Simulation summary

Sm₃Co₂Ge₄ in C2/m, no. 12 by r²SCAN => energy of formation -0.72 eV per atom
Ra2Al in C2/m by r²SCAN => spin polarisation of the current, negative for the minority spin 0.00 %, lowest plasma frequency of any direction 1.81 eV, highest plasma frequency of any direction 2.43 eV, resistivity times mean free path 30.3 10⁻¹⁶ Ω m², resistivity times mean free path, along the best axis 23.4 10⁻¹⁶ Ω m², resistivity times mean free path, along the worst axis 38.2 10⁻¹⁶ Ω m²
MnPt₂ in I4₁/amd, no. 141, (112)-oriented surface by r²SCAN => work function 4.72 eV
Cu₂ZnGeTeS₃ in P1, no. 1, carriers: electrons by HSE => least vertical distance from the electrons' band to the next, near its edge, in HSE06, up to 5 eV 1.08 eV
ordered CuGa₀.₅Al₀.₅S₂ in I4̄, no. 82 by r²SCAN => energy of formation -0.84 eV per atom
La₂MgMnO₆ in R3̄, no. 148 by r²SCAN => volume 11.6 Å³ per atom
Mn₅Co₆Ga in P3̄m1, no. 164, (011̄2)-oriented surface by r²SCAN => work function 4.07 eV
LaAgIn5 in P4/mmm by r2SCAN+rVV10 => density 7.68 g/cm³, energy above competing phases 13 meV/atom, cohesive energy 3.31 eV/atom, states at Fermi level 0.43 per eV per atom
Ti₅Si in R32, no. 155 by r²SCAN => density 4.58 g/cm³, energy above competing phases 53 meV/atom, cohesive energy 4.99 eV/atom, states at Fermi level 0.73 per eV per atom
La₃AgSnSe₇ in P6₃, no. 173 by r2SCAN+rVV10 => shear modulus 28 GPa, Young's modulus 71 GPa
ZrTa2N4 in Cmcm by r²SCAN => volume 11.2 Å³ per atom
Pr2Cu5Al5 in Pmmm by r²SCAN => ratio of the second-greatest to the greatest of the three principal plasma energies 0.85, share of sunlight that a flat surface absorbs 44 %, transmittance of daylight through a film 10 nm thick 25.3 %, plasmonic quality −ε1/ε2 at 555 nm 0.00, reflectance at 555 nm 49 %, contrast of the reflectance between polarisations at 555 nm 5 points